DFT results

Q: What does r²SCAN ΔSCF on r²SCAN+rVV10 geometries give for a surface Mo atom (bonded to 10 Mo, and to 2 C of the adsorbate; level with the adsorbate-free surface's top heavy atom; one of 3 alike) beside intact adsorbed benzaldehyde on bare Mo(110) (coverage 0.89 per nm²) (remark: its lab check passed, but had no case like this)?
A: The Mo 3d5/2 core-level binding energy (CLBE, Fermi-level reference, aligned to one measured peak) is 227.81 eV, the XPS chemical shift of Mo 3d5/2 from the substrate component is -0.08 eV, the initial-state component of the Mo 3d5/2 binding energy shift with respect to the substrate line is -0.01 eV and the final-state term of ΔEB(Mo 3d5/2) relative to the substrate peak is -0.07 eV.